{"compound": "altaite (PbTe)", "system": "(110) face, film 18.2 angstroms in thickness", "method": "DFT (LDA)", "electron affinity [eV]": 4.33, "lab value": "PbTe (Fm-3m): electron affinity 4.6 eV"}
{"compound": "delta-TiH2", "space_group": "Fm-3m", "system": "Fe substituting for Ti, 1 in 8", "method": "DFT-r2SCAN", "electronic DOS in a window of about ±0.4 eV centered on the Fermi energy [states/eV per atom]": 0.423, "electron spin polarization in an energy window around EF [%]": -26.05, "net magnetic moment of the simulation cell (spin only) [μ_B]": 1.682, "largest atomic spin magnetic moment [μ_B]": 2.737}
{"compound": "CuGaTe2", "space_group": "R-3m, no. 166", "method": "DFT-r2SCAN", "electronic DOS in a window of about ±0.2 eV centered on the Fermi energy [states/eV per atom]": 0.584, "Fermi-surface average of vF [10⁵ m/s]": 6.942}
{"compound": "PtTe2", "system": "(10-10) surface slab, ~14 Å thick, outermost Te replaced by Se", "method": "DFT-PBE", "electronic DOS in a window of about ±0.2 eV centered on the Fermi energy [states/eV per atom]": 0.437}
{"compound": "HfZrO4", "space_group": "I41/a", "system": "(110) surface, 7.1 Å film", "method": "DFT-r2SCAN", "calculated band-gap energy [eV]": 4.09}
{"compound": "WSiC2", "space_group": "R3m", "method": "DFT-PBEsol", "lattice parameter a [Å]": 3.090, "unit-cell edge length c [Å]": 16.74}
{"compound": "CN2Ti3 (001) surface", "space_group": "Immm, no. 71", "system": "film 9.0 angstroms in thickness", "method": "DFT-PBE", "calculated band-gap energy [eV]": 0.00}
{"compound": "GeSb2Se4", "system": "neutral Se_Ge center in a sheet, 28-atom simulation cell", "method": "rev-vdW-DF2", "vertical distance between the top and bottom atoms [Å]": 10.60, "average outward movement of the atoms coordinating the defect site [Å]": 0.290, "maximum change in position of a host atom [Å]": 0.300}
{"compound": "Al2As5GaIn2", "space_group": "C2, no. 5", "method": "PBE+D3(BJ)", "effective mass of electrons [m_e]": 0.05}
{"compound": "As4GaIn4P", "space_group": "Imm2, no. 44", "method": "DFT-PBEsol", "lowest zone-center optical phonon frequency (negative if imaginary) [cm^-1]": 43.50}
{"compound": "GeO6SnZn2", "space_group": "R3, no. 146", "system": "neutral Zn_Sn center, 40-atom simulation cell", "method": "DFT-PBE", "average outward movement of the atoms coordinating the defect site [Å]": 0.042, "maximum change in position of a host atom [Å]": 0.321}
{"compound": "Al2N5Sc3 (100) surface", "space_group": "C2/m, no. 12", "system": "film 8.8 angstroms in thickness", "method": "MACE-MPA-0 (machine-learned potential)", "surface energy γ [J/m^2]": 2.40}
{"compound": "HfO16Ti6Zr", "space_group": "Pmmm, no. 47", "method": "DFT-r2SCAN", "calculated band-gap energy [eV]": 2.36}
{"compound": "B2 AlRu", "system": "neutral N_i center, 32-atom simulation cell, Ru-rich chemical potentials", "method": "DFT (LDA)", "remark": "doubtful: it includes the strain energy of another functional's geometry", "defect formation energy [eV]": -0.45}
{"compound": "CoNi3Si4", "space_group": "R3, no. 146", "method": "DFT-PBE", "electronic DOS in a window of about ±0.4 eV centered on the Fermi energy [states/eV per atom]": 0.348}
{"compound": "SnGeSi6", "space_group": "Cm", "method": "PET-MAD-S 1.6 (machine-learned potential)", "speed of sound (shear waves, polycrystal) [km s⁻¹]": 3.715, "elastic Debye temperature θD [K]": 438.0}